Calculated properties

DFT-HSE06 run on MAX-phase Zr2InN, shear strain of +4.5% between the [0001] and [1-100] directions finished: DOS within ~0.2 eV of EF = 0.337 states/eV per atom, E_strain = 10.42 meV atom⁻¹, shearing stress (τ) = 4.249 GPa
rev-vdW-DF2 run on SbB2NAs2 (Imm2, no. 44), P = 1 GPa finished: DOS within ~0.2 eV of EF = 0.245 states/eV per atom
DFT-HSE06 run on Hf2S (P63/mmc, no. 194) (remark: doubtful) finished: DOS within ~0.2 eV of EF = 0.335 states/eV per atom
DFT-PBEsol run on CePt4In (F-43m, no. 216), under biaxial strain of -1% in the (001) plane (remark: doubtful: the average over energy may be far from the value at the Fermi level itself, and can even change the other way) finished: DOS within ~0.2 eV of EF = 0.760 states/eV per atom